Computed values

| Compound | Space group | Case | Theory | Remark | Result | experimental value |
|---|---|---|---|---|---|---|
| Ti-Cu compound TiCu | P$\bar{6}$m2 | (11$\bar{2}$0) surface plane, thickness t = 5.3 Å | MACE-MPA-0 (machine-learned potential) | - | surface energy 1.45 J m⁻² | - |
| TiSSe | P3m1 | two-dimensional crystal, 2-layer stack | PBE+D3(BJ) | doubtful | WF 5.40 eV | - |
| Zr-Ag compound ZrAg | R$\bar{3}$m | - | LDA | - | DOS within ~0.4 eV of E$_F$ 0.958 states/eV per atom | - |
| CuTe2Cl | P21/c | sheet, 2 layers | PBE+D3(BJ) | - | average nearest-neighbour interatomic distance 2.433 Å; z$_{max}$ − z$_{min}$ of the atomic positions 8.188 Å; mean spacing of neighbouring layers 5.300 Å | - |
| A15 trivanadium silicide | Pm$\bar{3}$n | point defect $\mathrm{Vac_{Si}}$ (q = 0), 32-atom host supercell | PBE | - | mean outward displacement of first-shell atoms from the defect site 0.035 Å; maximum host-atom displacement Δr$_{max}$ 0.040 Å | - |
| HfSSe | P3m1 | two-dimensional crystal, 1-layer | rVV10 | - | calculated E$_g$ (direct) 1.655 eV | - |
| Ta$_2$NbC$_3$ (tantalum niobium carbide) | I4/mmm | - | PET-MAD-S 1.6 (machine-learned potential) | - | cell volume per atom 11.2 Å^3/atom | - |
| YInAl2O6 | Imm2 | - | PBEsol | - | calculated band gap 2.21 eV | - |
| Ga$_2$PBi (11$\bar{2}$0) | R3m | thickness t = 6.3 Å | AM05 | - | ionization energy 4.40 eV | - |
| Ti-Ta-Ru-Cu compound Ti$_3$Ta$_3$Ru$_4$Cu$_2$ | P$\bar{3}$m1 | - | PBE | - | DOS within ~0.4 eV of E$_F$ 0.623 states/eV per atom | - |
| FeMgClI$_3$ | - | two-dimensional crystal | r2SCAN | - | unit-cell edge length a 3.968 Å; unit cell dimension b 6.966 Å; average nearest-neighbour interatomic distance 2.698 Å; z$_{max}$ − z$_{min}$ of the atomic positions 3.379 Å; average bond length from I to its 3 closest atoms 2.866 Å | - |
| OsAgS$_3$ (osmium silver sulfide) | R3c | point defect $\mathrm{Ir_{Os}}$, sublattice concentration 1/6 | PBE | - | unit-cell edge length a 6.287 Å; lattice parameter c 15.98 Å; average distance from the dopant site to its 6 nearest neighbors 2.425 Å; relative change in volume per atom 0.189 % | - |
| HfZr$_3$O$_8$ (hafnium zirconium oxide) | Pmm2 | vanadium at the Zr position (site 2 of 2), sublattice concentration 1/12 | PBE | - | total spin moment per cell 1 μB | - |
| 3R-gallium(II) selenide | - | two-dimensional crystal, 1-layer | PBE+D3(BJ) | - | average nearest-neighbour interatomic distance 2.463 Å; z$_{max}$ − z$_{min}$ of the atomic positions 4.816 Å; unit-cell edge length a 3.771 Å | - |
| TiSiN$_2$O (010) | Cc | thickness t = 5.8 Å | PBEsol | - | calculated band gap 1.98 eV | - |
| theta-Al2O3 | C2/m | - | LDA | doubtful: it includes the strain energy of another functional's geometry | formation energy per atom -3.42 eV atom⁻¹ | Al2O3 (α, R-3c): formation enthalpy = -3.4613 eV/atom (298 K) |